DFT results

| Formula | System | Theory | Remark | Result |
|---|---|---|---|---|
| silicon-rich a-SiN:H ([H] = 13 at.%, cell composition Si52N56H16) | one triplet O2 molecule | rev-vdW-DF2 on r2SCAN+rVV10 geometries | not checked against measurements; the glass is a bond-switching model; the search can miss sites where the gas takes an electron or reacts | ΔE_sol (free gas → lowest-energy site, negative if exothermic, median over 5 cells) -0.12 eV |
| TiSi2O6 in non-crystalline form | one He atom | r2SCAN+rVV10 | not checked against measurements; a learned potential made the glass; in some cells counted from a lower form of the glass | ΔE_sol (free gas → lowest-energy site, negative if exothermic, median over 5 cells) -0.04 eV; solution energy E_sol including ZPE at the lowest-energy site (vs. the free gas, negative = bound, median of 5 cells) -0.03 eV |